Ag₅InSn [C2/c, #15] was studied in HSEsol, where its DOS within ~0.4 eV of EF equals 0.225 states/eV per atom. Chlorine incorporated on the sulfur sublattice (site 3 of 3) in Ti₂Pt₂S₃Se₅ [Pm, #6] (16.7% Cl doping) was studied in r2SCAN+D3(BJ), where its DOS within ~0.4 eV of EF equals 0.361 states/eV per atom. Within r²SCAN, tin incorporated on the phosphorus sublattice (site 3 of 3) in Ga₆Al₂N₅P₃ [Cm, #8] (site fraction 1/6) (remark: doubtful: the k-mesh, or the interpolation on it, may be too coarse) is found to have a DOS within ~0.4 eV of EF of 0.063 states/eV per atom. A neutral silicon-on-zinc antisite defect in BaZn₂GeSi [I4mm, #107] (supercell of 25 atoms) was studied in PBEsol, where its DOS within ~0.4 eV of EF equals 0.305 states/eV per atom. hP12-WB₂ [P6₃/mmc, #194] was studied in HSE12s, where its DOS within ~0.4 eV of EF equals 0.214 states/eV per atom. Within r2SCAN+SOC, W₅Mo₇ [P2/m, #10] is found to have a DOS within ~0.4 eV of EF of 0.520 states/eV per atom. Au substituting for Pt in YbPt2 [Fd-3m] (1 in 16) was studied in HSE06 (remark: doubtful), where its DOS within ~0.4 eV of EF equals 0.542 states/eV per atom. Within rMS-RPBEl, lead incorporated on the indium sublattice (11-fold site) in ZrPtIn₅ [P4/mmm, #123] (site fraction 1/20) is found to have a DOS within ~0.4 eV of EF of 0.453 states/eV per atom. Within r2SCAN+SOC, a neutral aluminum-on-silver antisite defect in AgCu₄Al₃ [Pmma, #51] (supercell of 32 atoms) is found to have a DOS within ~0.4 eV of EF of 0.201 states/eV per atom. Sc₃RuGa₂Al₃ [P31m, #157] was studied in PBEsol, where its DOS within ~0.4 eV of EF equals 0.558 states/eV per atom. Within LDA, Ca2PdAu [Cmmm] is found to have a DOS within ~0.4 eV of EF of 0.456 states/eV per atom. Within r2SCAN+rVV10, hafnium incorporated on the cobalt sublattice in PdCoO₂ delafossite (site fraction 1/7) is found to have a DOS within ~0.4 eV of EF of 0.314 states/eV per atom. NiIr2Si2 [C2/m] was studied in PBEsol, where its DOS within ~0.4 eV of EF equals 0.456 states/eV per atom, its Hill-averaged shear modulus GH equals 50.68 GPa, its aggregate Young's modulus Y (VRH) equals 141.7 GPa, its isotropic Poisson ratio (VRH) equals 0.398, its longitudinal acoustic velocity (polycrystalline average) equals 4.905 km s⁻¹ and its transverse wave speed cT in a polycrystalline solid equals 2.018 km s⁻¹. Within HSE06+D3(BJ), TaMo₂ReSe₈ [Pmm2, #25] (remark: doubtful: the cells may be in different spin or electronic states, so their differences needn't come from the stated change) is found to have a DOS within ~0.4 eV of EF of 0.273 states/eV per atom. Co₃NiP₄ [Pm, #6] was studied in HSE06, where its DOS within ~0.4 eV of EF equals 0.322 states/eV per atom. Titanium incorporated on the vanadium sublattice in V₂W [I4/mmm, #139] (site fraction 1/18) was studied in r²SCAN, where its DOS within ~0.4 eV of EF equals 1.191 states/eV per atom. Within PBEsol, scandium incorporated on the zirconium sublattice in C49 ZrSi₂ (25% Sc doping) (remark: doubtful: the average over energy may be far from the value at the Fermi level itself, and can even change the other way) is found to have a DOS within ~0.4 eV of EF of 0.203 states/eV per atom. Au₈Ga₃Sn₂ [C2/m, #12] was studied in r2SCAN+SOC, where its DOS within ~0.4 eV of EF equals 0.298 states/eV per atom. Within rMS-RPBEl, indium incorporated on the aluminum sublattice in LaPd₂Al₃ [P6/mmm, #191] (11.1% In doping) is found to have a DOS within ~0.4 eV of EF of 0.481 states/eV per atom. GeSi12C3 [P1] was studied in r²SCAN, where its DOS within ~0.4 eV of EF equals 0.102 states/eV per atom. The neutral selenium vacancy (site 1 of 3) in HfZrSe₃Te [P3̄m1, #164] (supercell of 36 atoms) was studied in rVV10, where its DOS within ~0.4 eV of EF equals 0.391 states/eV per atom. Within HSE06, a neutral gallium-on-tellurium antisite defect in Y₄GaTeSe₂ [P2/m, #10] (supercell of 32 atoms) is found to have a DOS within ~0.4 eV of EF of 0.284 states/eV per atom. Within WC, VCo₃ [Pm3̄m, #221] is found to have a DOS within ~0.4 eV of EF of 1.010 states/eV per atom. Within HSE06, chromium at a substitutional site in alpha-Ti [P6₃/mmc, #194] (site fraction 1/36) is found to have a DOS within ~0.4 eV of EF of 0.667 states/eV per atom, a spin polarisation near the Fermi level of -0.11 %, a total spin magnetic moment of the cell of 1.899 Bohr magnetons and a maximum local spin moment of 3.630 Bohr magnetons. Within HSE06, Ti₂W₂AlC₃ [P6̄m2, #187] is found to have a DOS within ~0.4 eV of EF of 0.387 states/eV per atom. Ni₂AlB₂ [P2/m, #10] was studied in vdW-DF, where its DOS within ~0.4 eV of EF equals 0.266 states/eV per atom. A neutral yttrium-on-tellurium antisite defect (next to 4 Sr and 2 Y) in Sr₄YTe₅ [I4/m, #87] (supercell of 30 atoms) was studied in MS-B86bl, where its DOS within ~0.4 eV of EF equals 0.588 states/eV per atom. Rhodium incorporated on the titanium sublattice in Ti₃Se₄ [P6₃/m, #176] (site fraction 1/12) was studied in PBEsol, where its DOS within ~0.4 eV of EF equals 0.648 states/eV per atom. Within r2SCAN+rVV10, copper incorporated on the nickel sublattice (site 2 of 3) in Sr₂Ni₄Ga₃Sn [C222, #21] (site fraction 1/12) is found to have a DOS within ~0.4 eV of EF of 0.550 states/eV per atom. Within PBEsol, sulfur incorporated on the oxygen sublattice in Ba₂SrRuO₆ [R3̄, #148] (site fraction 1/18) (remark: not the ground state) is found to have a DOS within ~0.4 eV of EF of 0.416 states/eV per atom, a spin polarisation near the Fermi level of 67.05 %, a total spin magnetic moment of the cell of 5.984 Bohr magnetons and a maximum local spin moment of 1.098 Bohr magnetons. Within BEEF-vdW, La₄Cu₄As₃P [Imm2, #44] is found to have a DOS within ~0.4 eV of EF of 0.644 states/eV per atom. Co substituting for Pt in PtAl5 [I4/mcm] (1 in 4) was studied in PBEsol (remark: doubtful), where its DOS within ~0.4 eV of EF equals 0.290 states/eV per atom.